Simulation summary

Q: What does rSCAN give for BN (boron nitride) in Fmm2 (remark: doubtful: it includes the strain energy of another functional's geometry)?
A: The ΔE (vs. P63/mmc phase) is -0.42 meV/atom.

Task: estimate the PET-MAD-S 1.6 (machine-learned potential) result for wurtzite AlN in P63mc.
Answer: ΔE (vs. P63/mmc phase) -101.5 meV/atom

Task: estimate the LDA (VWN) result for 3C-germanium carbide (remark: doubtful: it includes the strain energy of another functional's geometry).
Answer: ΔE (vs. P63/mmc phase) -513.4 meV/atom

Task: estimate the LDA (VWN) result for InS (indium(II) sulfide) in P6̄m2 (remark: doubtful: it includes the strain energy of another functional's geometry).
Answer: ΔE (vs. P63/mmc phase) -0.75 meV/atom

Q: What does PBE+D3 give for sodium beryllium arsenide (NaBeAs) in F4̄3m (remark: doubtful: it includes the strain energy of another functional's geometry)?
A: The ΔE (vs. P63/mmc phase) is 186.1 meV/atom.

Task: estimate the PET-OMat-S (machine-learned potential) result for ZrAs (zirconium monoarsenide) in P6₃/mmc (input structure: wurtzite (B4)).
Answer: ΔE (vs. P63/mmc phase) 309.6 meV/atom

Q: What does DFT-r2SCAN give for GaS (gallium monosulfide) in P6₃/mmc (relaxed from the NiAs structure type) (remark: doubtful: it includes the strain energy of another functional's geometry)?
A: The ΔE (vs. P63/mmc phase) is 359.1 meV/atom.

Task: estimate the WC result for δ′-NbN in P63/mmc (started as NiAs type) (remark: doubtful: it includes the strain energy of another functional's geometry).
Answer: ΔE (vs. P63/mmc phase) 131.3 meV/atom

Task: estimate the PET-OMat-S (machine-learned potential) result for CeNiSn in Pnma (started as Pna21).
Answer: ΔE (vs. P63/mmc phase) -59.72 meV/atom

Q: What does DFT-r2SCAN give for WC-type vanadium mononitride (remark: doubtful: it includes the strain energy of another functional's geometry)?
A: The ΔE (vs. P63/mmc phase) is -82.42 meV/atom.

Q: What does AM05 give for FeAs (iron monoarsenide) in F4̄3m (remark: doubtful: it includes the strain energy of another functional's geometry)?
A: The ΔE (vs. P63/mmc phase) is 621.8 meV/atom.

Q: What does revPBE+D3(BJ) give for Cs₂Se (caesium selenide) in P2₁/c (remark: doubtful: it includes the strain energy of another functional's geometry)?
A: The ΔE (vs. P63/mmc phase) is -39.68 meV/atom.